1. ordered Si0.5Ge0.25Sn0.25 in P3m1, no. 156, under biaxial strain of -2% in the (0001) plane: PBE unit cell dimension a 4.033 Å, c lattice constant 6.853 Å, mass per unit volume 4.258 g/cm3, mean NN distance 2.467 Å, minimum distance from Ge to its nearest neighbors 2.437 Å, d_max from Ge to its first coordination shell 2.458 Å
2. Ti2ZrHfO8 in Cm, no. 8: r2SCAN (remark: doubtful) me* 2.35 m0
3. BiCe2O2 in I4/mmm, no. 139, under biaxial strain of -3% in the (100) plane: PBEsol electronic density of states near the Fermi level (within about 0.2 eV) 1.908 states/eV per atom, degree of spin polarisation around EF 90.67 %, maximum spin magnetic moment on a single atom 0.542 μB, energy difference ΔE with respect to the unstrained lattice 17.61 meV per atom, direction-averaged in-plane stress σip (positive for tension) -4.751 GPa
4. GeVCSn in Pmm2, no. 25: PBE theoretical energy gap 0.00 eV
5. Nb2Se3Te in P3m1: PBE+D3(BJ) ΔHf -0.74 eV atom⁻¹
6. CsCl-type LaZn in Pm-3m: r2SCAN electronic density of states near the Fermi level (within about 0.2 eV) 0.997 states/eV per atom, ⟨vF⟩ 4.170 10⁵ m/s
7. Bi2TeI in R-3m, no. 166: HSE06+D3(BJ) (remark: doubtful: the step to a band edge, which was taken from another method's bands, may not hold here) theoretical energy gap 0.21 eV
8. HgCaOS in P63mc, no. 186, under biaxial strain of -0.8% in the (0001) plane: SevenNet-0 (machine-learned potential) energy difference ΔE with respect to the unstrained lattice 0.975 meV per atom, direction-averaged in-plane stress σip (positive for tension) -0.959 GPa
9. K2SnAs2 in Ibam: r2SCAN harmonic mean of the directional hole effective masses 1.388 m0
10. ordered W0.5Mo0.5N in P-3m1, no. 164, [0001], [1-100] shear strain component = +4.5%: PBE mean NN distance 2.149 Å, minimum distance from Mo to its nearest neighbors 2.146 Å, d_max from Mo to its first coordination shell 2.218 Å
11. rutile GeO2 in P42/mnm, -3% biaxial strain in the (001) plane: rigid-ion Morse (force field) energy difference ΔE with respect to the unstrained lattice 29.36 meV per atom, direction-averaged in-plane stress σip (positive for tension) -17.58 GPa
12. Tl2Te5 in I4/m, no. 87, under biaxial strain of -0.8% in the (110) plane: PET-OMat-S+D3(BJ) (machine-learned potential) volume 33.3 A^3/atom
13. PHF2 in P212121, no. 19, +2% biaxial (001) strain at constant perpendicular cell length: rev-vdW-DF2 me* 1.04 m0
14. ScIn2Cu3O6 in C2/m, no. 12: PBEsol ΔHf -1.58 eV atom⁻¹
15. W2GeSiO8 in Cmmm, on the lattice of Hf2GeSiO8: PBE electronic density of states near the Fermi level (within about 0.4 eV) 0.226 states/eV per atom
16. Zr4O7S in Pmm2, no. 25: r2SCAN theoretical energy gap 2.08 eV
17. zirconium monosilicide (ZrSi) in Cmcm, no. 63: LDA electronic density of states near the Fermi level (within about 0.4 eV) 0.459 states/eV per atom
18. TaAs in I41md, -2.25% biaxial strain in the (001) plane: PBE lowest q = 0 optical phonon frequency ν_opt (minus sign if imaginary) 121.9 cm-1
19. wurtzite zinc selenide, under biaxial strain of -1.5% in the (0001) plane: HSE06@PBE theoretical min. direct gap 2.418 eV; vs observed: unstrained ZnSe (wurtzite, P63mc): band gap 2.8 eV (300 K, direct)
20. copper indium oxide (CuInO2) in P4mm, no. 99, external pressure of 4 GPa: PBE+D3(BJ) (remark: doubtful) electronic density of states near the Fermi level (within about 0.2 eV) 0.278 states/eV per atom, ⟨vF⟩ 6.002 10⁵ m/s
21. FeMnLi2O4 in I-4m2, no. 119: PBE electronic density of states near the Fermi level (within about 0.2 eV) 0.455 states/eV per atom, degree of spin polarisation around EF -44.09 %, maximum spin magnetic moment on a single atom 3.755 μB
22. Ga3InCdMgO8 in R3m, no. 160: SevenNet-l3i5 (machine-learned potential) lowest q = 0 optical phonon frequency ν_opt (minus sign if imaginary) 97.62 cm-1
23. HfNbSe2Te2 in P-6m2, no. 187, external pressure of 3 GPa: PBE+D3(BJ) unit cell dimension a 3.579 Å, c lattice constant 12.68 Å, mass per unit volume 8.079 g/cm3, mean NN distance 2.716 Å, average Hf-site bond length (6 nearest neighbors) 2.660 Å
24. Mg4PbP2Bi2 in P4/mmm, no. 123: r2SCAN electronic density of states near the Fermi level (within about 0.2 eV) 0.559 states/eV per atom
25. Hf2TaC2Si in P3m1, no. 156: r2SCAN (remark: doubtful: it includes the strain energy of another functional's geometry) ΔHf -0.86 eV atom⁻¹
26. Ni4CrLi3O8 in C2/m, no. 12: PBE+U volume 9.0 A^3/atom
27. VCoCa2O6 in P4/mmm, no. 123: PBEsol electronic density of states near the Fermi level (within about 0.2 eV) 0.430 states/eV per atom, degree of spin polarisation around EF -64.19 %
28. WTaTiN3 in Pm, no. 6, external pressure of 1.5 GPa: MACE-MPA-0 (machine-learned potential) volume 10.1 A^3/atom
29. Zr2PbBaO6 in Pmm2, no. 25, under biaxial strain of +1% in the (001) plane: LAK (remark: doubtful) me* 0.76 m0
30. Pb6C5Ge in P3m1: revPBE electronic density of states near the Fermi level (within about 0.4 eV) 0.184 states/eV per atom
31. In4Cu7Ni in P-3m1, no. 164, external pressure of 12 GPa: revTPSS electronic density of states near the Fermi level (within about 0.4 eV) 0.248 states/eV per atom
32. InCu2ScO4 in P-3m1, no. 164: PBE volume 13.7 A^3/atom